Calculated properties

Formula; Space group; Theory; Result
LaSiZn; Pmmm, #47; r2SCAN meta-GGA; "Im ε_inter at ħω = 0.5 eV 35; Im ε_inter at ħω = 0.75 eV 15; Im ε_inter at ħω = 1 eV 14; Im ε_inter at ħω = 1.25 eV 18; Im ε_inter at ħω = 1.5 eV 24; Im ε_inter at ħω = 2 eV 16"
AlSi3Ti2; Amm2, #38; r2SCAN meta-GGA; "Im ε_inter at ħω = 3 eV 17; Im ε_inter at ħω = 5 eV 20"
Au4MgPd; C2/m, #12; r2SCAN meta-GGA; "Im ε_inter at ħω = 3 eV 9.4; Im ε_inter at ħω = 5 eV 5.0"
Ca3Ni; Cmcm; r2SCAN+rVV10; "Im ε_inter at ħω = 3 eV 4.3; Im ε_inter at ħω = 5 eV 1.8"
As2Ca2Sb; P4/mbm, #127; r2SCAN+rVV10; "Im ε_inter at ħω = 0.5 eV 30; Im ε_inter at ħω = 0.75 eV 34; Im ε_inter at ħω = 1 eV 34; Im ε_inter at ħω = 1.25 eV 44; Im ε_inter at ħω = 1.5 eV 24; Im ε_inter at ħω = 2 eV 17"
BaGa2Pt2Sr; P-3m1, #164; r2SCAN meta-GGA; "Im ε_inter at ħω = 0.5 eV 72; Im ε_inter at ħω = 0.75 eV 38; Im ε_inter at ħω = 1 eV 15; Im ε_inter at ħω = 1.25 eV 9.2; Im ε_inter at ħω = 1.5 eV 13; Im ε_inter at ħω = 2 eV 11"
Ir2HfAl; P4/mmm; r2SCAN meta-GGA; "Im ε_inter at ħω = 3 eV 15; Im ε_inter at ħω = 5 eV 11"
ordered CaMg0.5Zn1.5; R-3m, #166; r2SCAN meta-GGA; "Im ε_inter at ħω = 3 eV 3.5; Im ε_inter at ħω = 5 eV 4.4"
AgAu3Zn2; Cmmm, #65; r2SCAN meta-GGA; "Im ε_inter at ħω = 0.5 eV 79; Im ε_inter at ħω = 0.75 eV 66; Im ε_inter at ħω = 1 eV 26; Im ε_inter at ħω = 1.25 eV 13; Im ε_inter at ħω = 1.5 eV 7.9; Im ε_inter at ħω = 2 eV 6.4"
Rh6Sc5Zn; Immm, #71; r2SCAN meta-GGA; "Im ε_inter at ħω = 0.5 eV 74; Im ε_inter at ħω = 0.75 eV 53; Im ε_inter at ħω = 1 eV 49; Im ε_inter at ħω = 1.25 eV 35; Im ε_inter at ħω = 1.5 eV 22; Im ε_inter at ħω = 2 eV 12"
NSc2Te; R-3m, #166; r2SCAN meta-GGA; "Im ε_inter at ħω = 0.5 eV 2.9; Im ε_inter at ħω = 0.75 eV 7.4; Im ε_inter at ħω = 1 eV 12; Im ε_inter at ħω = 1.25 eV 9.8; Im ε_inter at ħω = 1.5 eV 5.9; Im ε_inter at ħω = 2 eV 8.3"
Au8Nb; I4/mmm, #139; r2SCAN meta-GGA; "Im ε_inter at ħω = 3 eV 10; Im ε_inter at ħω = 5 eV 6.2"